Task: estimate the LDA result for CdSn5O6 (space group P1, No. 1).
Answer: calculated widest gap near the Fermi level 0.284 eV and calculated gap between filled and empty levels 0.284 eV

Q: What does LDA give for Ga3AlN4(11-20) (space group R3m, No. 160) (4.7 Å thick film) (remark: doubtful: it includes the strain energy of another functional's geometry)?
A: The surface energy is 2.30 J/m².

Task: estimate the HSE06 result for a neutral germanium-on-aluminum antisite defect (GeAl) in EuAl2Ge2 (space group P-3m1, No. 164) (30-atom supercell).
Answer: density of states within about 0.4 eV of the Fermi level 0.129 states/eV per atom, spin polarisation near the Fermi level 22.64 %, net spin moment of the cell 42.08 μB and largest spin moment on one atom 6.923 μB

Task: estimate the PET-OMat-S (machine-learned potential) result for a neutral Al-on-Zr antisite in Zr2Al2Si2C5 (space group R-3m) (33-atom cell, from the pure elements).
Answer: formation energy 2.66 eV

Q: What does LDA give for Y4PtZn2Al(11-20) (space group R-3m, No. 166) (7.5 Å thick film) (remark: doubtful: it includes the strain energy of another functional's geometry)?
A: The surface energy is 1.42 J/m².

Task: estimate the HSE06 result for La2PdAs(110) (space group Cmcm, No. 63) (8.1 Å thick film).
Answer: calculated band gap 0.00 eV

Q: What does WC give for Mg2ZnCdS3Se (space group Amm2, No. 38)?
A: The energy of mixing from Mg2Cd2S3Se and Mg2Zn2S3Se in the Amm2 structure is 19.24 meV/atom.

Task: estimate the LDA result for NbMoC2 (space group P-62m, No. 189) (remark: doubtful: it includes the strain energy of another functional's geometry).
Answer: energy of mixing from MoC and NbC in the P-6m2 structure 16.32 meV/atom

Q: What does r2SCAN+SOC give for gold at the silver position (AuAg) (next to 8 Ag and 4 Sn) in Ag5Sn2 (space group P-1, No. 2) (1/20 substitution) (remark: doubtful: it includes the strain energy of another functional's geometry)?
A: The substitution energy is -0.17 eV.

Q: What does r2SCAN+SOC give for a neutral vacant hafnium site (VHf) in HfZrPd2Cu2Al2 (space group P-4m2, No. 115) (32-atom simulation cell, with respect to the elemental phases) (remark: doubtful: it includes the strain energy of another functional's geometry)?
A: The formation energy is 1.66 eV.

Task: estimate the HSEsol result for MgO (space group Fm-3m).
Answer: calculated widest gap near the Fermi level 6.485 eV and calculated gap between filled and empty levels 6.485 eV
In experiments on it, the band gap is 7.8 eV (rock-salt, approximate).

Q: What does HSE06 give for a neutral vacant selenium site (VSe) (site 2 of 2) in Sc4PSe2S (space group P2/m, No. 10) (32-atom simulation cell, with respect to the elemental phases) (remark: doubtful: it includes the strain energy of another functional's geometry)?
A: The formation energy is 3.93 eV.

Q: What does SevenNet-l3i5 (machine-learned potential) give for BaAg2VS4 (space group I222, No. 23)?
A: The volume is 24.2 Å³ per atom.

Task: estimate the r2SCAN result for V2CrCo(110) (space group P4/mmm, No. 123) (6.1 Å thick film) (remark: doubtful).
Answer: net magnetic moment 0.29 μB per atom

Q: What does HSE06 give for U4Ir4TlIn (space group P4/m, No. 83) (remark: doubtful: it includes the strain energy of another functional's geometry)?
A: The formation energy is -0.75 eV per atom.

Q: What does r2SCAN give for a neutral S-on-As antisite in NpAsS (space group P4/nmm) (24-atom cell)?
A: The density of states within about 0.4 eV of the Fermi level is 0.655 states/eV per atom, the spin polarisation near the Fermi level is 70.57 % and the largest spin moment on one atom is 3.677 μB.

Q: What does PBEsol+DMFT give for a neutral Sr vacancy in SrNiSi2 (space group R3m) (32-atom cell)?
A: The largest lasting moment of a d shell in the paramagnet is 0.021 μB and the largest instantaneous moment of a d shell is 0.929 μB.

Q: What does LDA give for Li4ZnN2(11-20) (space group R-3m, No. 166) (5.4 Å thick film)?
A: The ionization potential is 4.05 eV.

Q: What does MACE-MPA-0 (machine-learned potential) give for Pb2SSe(100) (space group Pmn21, No. 31) (4.3 Å thick film)?
A: The surface energy is 0.16 J/m².

Q: What does PBEsol give for SrYAuSe3 (space group P21/m, No. 11)?
A: The formation energy is -1.49 eV per atom.

Task: estimate the r2SCAN result for Mn2Co3Ga (space group P-3m1, No. 164).
Answer: density of states within about 0.4 eV of the Fermi level 0.802 states/eV per atom, spin polarisation near the Fermi level 24.65 % and largest spin moment on one atom 3.087 μB

Task: estimate the HSE06 result for a neutral Co vacancy in AuCoO2 (space group R-3m) (28-atom cell) (remark: doubtful: the moment doesn't fit the electron count, so bands are partly filled on this k-mesh).
Answer: calculated widest gap near the Fermi level 1.292 eV, calculated gap between filled and empty levels 0.000 eV, net spin moment of the cell 1.501 μB and largest spin moment on one atom 0.215 μB

Task: estimate the PBEsol result for beryllium at the gallium position (BeGa) (site 2 of 2) in monoclinic gallium(III) sulfide (space group Cc, No. 9) (1/12 substitution) (remark: doubtful).
Answer: net spin moment of the cell 0.287 μB and largest spin moment on one atom 0.081 μB

Q: What does r2SCAN+rVV10 give for Co3PdNi2(11-20) (space group P3m1, No. 156) (5.1 Å thick film)?
A: The net magnetic moment is 1.31 μB per atom.